Computed values

Calculations on BaCa4Zn (P4/mmm, No. 123) with optB88-vdW yield a V/N of 38.4 Å^3/atom.
With PBEsol, we obtain for Lu2Mg (P6_3/mmc, No. 194) (constrained to the Lu2In lattice) a DOS near EF (about ±0.2 eV) of 1.190 states/eV per atom, a polarization-averaged intraband plasma energy of 2.739 eV, a Drude plasma frequency for light polarized in the basal plane of 2.734 eV, a bare c-axis plasma frequency ωp,c of 2.747 eV, a mean ρ0 × λ over crystal directions of 18.35 10⁻¹⁶ Ω m² and a product of resistivity and electron mean free path in the ab plane of 18.53 10⁻¹⁶ Ω m².